{"compound": "the gas-phase dissociative ionization e⁻ + InHBr → InH + Br⁺ + 2 e⁻", "method": "CCSD(T)//ωB97X-D3(BJ)", "remark": "not checked against measurements", "0 K thermochemical limit for the reaction [eV]": 13.78}
{"compound": "gas-phase ion-pair formation e⁻ + Ni(iPr-amd) → Ni⁻ + iPr-amd⁺ (rearranged) + e⁻", "system": "iPr-amd: N,N'-diisopropylacetamidinato", "method": "PBE0-D3(BJ)//ωB97X-D3(BJ)", "remark": "not checked against measurements", "0 K thermochemical limit for the reaction [eV]": 7.69}
{"compound": "I-loss channel forming CI2⁻ in DEA to gaseous CI3", "method": "B2GP-PLYP-D3(BJ)//ωB97X-D3(BJ)", "remark": "not checked against measurements", "0 K thermochemical limit for the reaction [eV]": -0.21}
{"compound": "ion-pair production in the gas phase (e + Ta(NH2)5 → Ta(NH2)4⁺ + NH2⁻ + e)", "method": "ωB97M-V//ωB97X-D3(BJ)", "remark": "not checked against measurements", "0 K thermochemical limit for the reaction [eV]": 7.90}
{"compound": "ion-pair production in the gas phase (e + CoCl(OH) → CoCl⁺ + OH⁻ + e)", "method": "CCSD(T)//ωB97X-D3(BJ)", "remark": "not checked against measurements", "0 K thermochemical limit for the reaction [eV]": 11.18}
{"compound": "gas-phase DEA channel GeCl3(OAc) + e⁻ → GeCl3 + OAc⁻", "method": "B2GP-PLYP-D3(BJ)//ωB97X-D3(BJ)", "remark": "not checked against measurements", "0 K thermochemical limit for the reaction [eV]": 0.63}
{"compound": "gas-phase ion-pair formation e⁻ + HfCl4(NCMe) → HfCl3(NCMe)⁺ + Cl⁻ + e⁻", "system": "NCMe: acetonitrile", "method": "r2SCAN-D4//ωB97X-D3(BJ)", "remark": "not checked against measurements", "0 K thermochemical limit for the reaction [eV]": 6.96}
{"compound": "gas-phase dissociative ionization e⁻ + RuCpCl(CO) → RuCl(CO)⁺ + Cp + 2 e⁻", "method": "PBE0-D3(BJ)//ωB97X-D3(BJ)", "remark": "not checked against measurements", "0 K thermochemical limit for the reaction [eV]": 12.47}
{"compound": "the gas-phase dissociative electron attachment e⁻ + OsBr4 → OsBr3 + Br⁻", "method": "ωB97M-V//ωB97X-D3(BJ)", "remark": "not checked against measurements; a ground state's spin is unsure", "0 K thermochemical limit for the reaction [eV]": -0.86}
{"compound": "gas-phase dissociative electron attachment e⁻ + Se(iPr) → Se + iPr⁻", "method": "ωB97M-V//ωB97X-D3(BJ)", "remark": "not checked against measurements", "0 K thermochemical limit for the reaction [eV]": 2.83}
{"compound": "the gas-phase dissociative ionization e⁻ + Rh(N2) → Rh + N2⁺ + 2 e⁻", "method": "PBE0-D3(BJ)//ωB97X-D3(BJ)", "remark": "not checked against measurements; a ground state's spin is unsure; an atom's spin-orbit lowering may be too small", "0 K thermochemical limit for the reaction [eV]": 16.61}
{"compound": "the gas-phase ion-pair formation e⁻ + SbBr2(NH2) → SbBr2⁺ + NH2⁻ + e⁻", "method": "PBE0-D3(BJ)//ωB97X-D3(BJ)", "remark": "not checked against measurements", "0 K thermochemical limit for the reaction [eV]": 10.26}